Calculated properties

Compound  Symmetry  System  Theory  Remark  Result
Na2TlBiI6  R3  neutral Tl-on-Na antisite defect (site 2 of 2), 30-atom cell, from the pure elements  PBEsol  -  defect formation enthalpy ΔHf 1.37 eV
Y4RuCu3  P4/mmm  (110) surface, 9.6 Å film  r²SCAN  -  density of states within about 0.2 eV of the Fermi energy 0.802 states/eV per atom
V4MoPt5  P4/mmm  -  SCAN+rVV10  doubtful: the cell isn't fully relaxed  density of states within about 0.4 eV of the Fermi energy 0.632 states/eV per atom
HfTi2C2N  P3m1  (11-20) surface, 9.3 Å film  HSE06  -  calculated energy gap 0.00 eV
1T-silicon ditelluride  P-3m1  Re at the Si position, 1 in 9  OFR2  doubtful: it includes the strain energy of another functional's geometry  energy of substitution 0.03 eV
CaLa3Te4  P6_3/mmc  neutral La monovacancy (site 2 of 2), 64-atom cell  r²SCAN  -  mean outward displacement of first-shell atoms from the defect site -0.036 Å; maximum host-atom displacement 0.094 Å
Sr3BSbO3  P6_3/mmc  P at the Sb position, 1 in 6  HSE06  -  calculated largest energy gap near the Fermi level 2.933 eV; calculated energy separation between the highest filled and lowest empty states 2.933 eV
Mn3SnGe2  P6/mmm  Pb substituting for Sn, 1 in 6  AM05  doubtful: it includes the strain energy of another functional's geometry  energy of substitution 0.84 eV
MgAuZn2  I4/mmm  Cd at the Zn position, 1 in 16  r²SCAN  -  energy of substitution 0.25 eV
Zr3Pt2AuAl3  P-62m  (10-10) surface, 17.7 Å film  r²SCAN+SOC  -  work function 3.64 eV
W2N3  P63/mmc  sheet, 1 layer  r²SCAN+D3(BJ)  -  density of states within about 0.2 eV of the Fermi energy 0.358 states/eV per atom
Hf2NbSnS8  P2/m  -  r²SCAN+D3(BJ)-ATM+SOC  doubtful: it includes the strain energy of another functional's geometry  formation energy -1.35 eV atom⁻¹